{"formula": "pristine (010) facet of Pnma NiSi (smallest lattice constant b)", "case": "surface Ni atom (bonded to 4 Si, and to N of the adsorbate; 0.2 Å above the adsorbate-free surface's top heavy atom; one of 2 alike) beside intact adsorbed Sn(NMe2)4, coverage 0.44 × 10¹⁴ cm⁻²", "xc": "r2SCAN+rVV10", "remark": "the thin slab distorts; the surface is metastable, as it has a lower form; at best metastable, as a reacted form is lower", "Ni-Si bond length (min) [Å]": 2.25, "length of the longest nickel–silicon bond [Å]": 2.33, "interatomic distance of the Ni-N bond (substrate to adsorbate) [Å]": 2.01}